First-principles data

fluorite-type Al$_{2}$Cu | PBEsol | D(E) averaged from about 0.2 eV below to about 0.2 eV above E$_{F}$ 0.279 states/eV per atom | mean Fermi speed 11.53 10⁵ m/s
MnPtAgAl (F$\bar{4}$3m) | PBE | D(E) averaged from about 0.2 eV below to about 0.2 eV above E$_{F}$ 0.426 states/eV per atom | mean Fermi speed 6.884 10⁵ m/s | spin polarization near the Fermi level -24.10 % | largest local spin magnetic moment μ$_{spin}$ 4.034 μ_B